Calculations on trigonal GaAl3P3As(11-20) [No. 156] (film thickness 3.9 Å) with DFT (LDA) yield a computed E_g^dir of 2.204 eV.
Calculations on the (100) surface of HgZn2S3 [Imm2] (7.8 Å film) with hybrid DFT (HSE06) yield a computed E_g^dir of 2.718 eV.
Calculations on monoclinic RbAgS3(0 0 1) [No. 15] (film thickness 10.5 Å) with hybrid DFT (HSE06) yield a computed E_g^dir of 2.613 eV.
With DFT (LDA), we obtain for the (11-20) surface of HfTeH2 [R3m] (10.6 Å film) a computed E_g^dir of 0.951 eV.
With HISS, we obtain for monoclinic BeZnS2(0 1 0) [No. 8] (film thickness 9.0 Å) a computed E_g^dir of 4.627 eV.
Calculations on monoclinic SrYCuS3(0 1 0) [No. 11] (film thickness 7.7 Å) with DFT (PBEsol) yield a computed E_g^dir of 1.670 eV.
Calculations on the (001) surface of Ca2NF [Fd-3m] (12.3 Å film) with r2SCAN+D3(BJ) yield a computed E_g^dir of 1.649 eV.
Calculations on trigonal Pb2Sn4S3Se3(10-10) [No. 164] (film thickness 3.6 Å) with HSE12 yield a computed E_g^dir of 1.335 eV.
With hybrid DFT (HSE06), we obtain for tetragonal Rb2TeCl2Br4(1 0 1) [No. 87] (film thickness 12.2 Å) a computed E_g^dir of 3.164 eV.
Calculations on a two-dimensional structure of monoclinic Bi3SbGa2Te9 [No. 8] (1L nanosheet) with r2SCAN+rVV10 yield a computed E_g^dir of 0.769 eV.
With hybrid DFT (HSE06), we obtain for the (100) surface of SnGe4Si [I-4m2] (6.1 Å film, hydrogen-capped) a computed E_g^dir of 1.798 eV and a γ (relative to bulk and molecular H2) of 0.254 J/m^2.
Calculations on cubic Ba2MgSO6(1 1 0) [No. 225] (film thickness 8.2 Å) with HSE06@PBE yield a computed E_g^dir of 2.888 eV.
Calculations on orthorhombic ScAgSnS3(0 1 0) [No. 63] (film thickness 20.5 Å) with DFT (PBEsol) yield a computed E_g^dir of 1.293 eV.
Calculations on a sheet of TlCuS [P4/nmm] (2 layers) with HSEsol yield a computed E_g^dir of 1.485 eV.
With HISS, we obtain for monoclinic IrSbAs [No. 14] a computed E_g^dir of 1.648 eV.
With HSE12s, we obtain for a two-dimensional structure of rhombohedral BaPb2C2O6F2 [No. 166] (2 layers thick) a computed E_g^dir of 5.574 eV.
With TPSS, we obtain for wolframite indium orthotantalate(0 0 1) [No. 13] (film thickness 10.3 Å) a computed E_g^dir of 2.963 eV.
With HSE06+D3(BJ), we obtain for a two-dimensional structure of orthorhombic LuScS2Br2 [No. 25] (2 layers thick) a computed E_g^dir of 3.351 eV and a hole effective mass m_h* harmonically averaged over directions of 0.452 m0.
Calculations on orthorhombic MgZn4Se4Te(0 1 0) [No. 44] (film thickness 6.1 Å) with HSE12 yield a computed E_g^dir of 2.742 eV.
Calculations on Pb2O3 [R-3] with DFT (PBEsol) yield a computed E_g^dir of 1.523 eV.
With HSEsol, we obtain for tetragonal Mg5STe4 [No. 119] a computed E_g^dir of 2.914 eV.
Calculations on LaInPo2 [Amm2] with DFT (PBEsol) (remark: doubtful: the gap is so narrow that the bands may be crossed or inverted) yield a computed E_g^dir of 0.084 eV.
With r2SCAN+SOC, we obtain for a (0 0 1) slab of orthorhombic indium(II) bromide (InBr2) [No. 52] (film thickness 10.3 Å) a computed E_g^dir of 3.162 eV.
With PBEsol+D3, we obtain for perovskite bismuth indate [No. 33] a computed E_g^dir of 3.049 eV.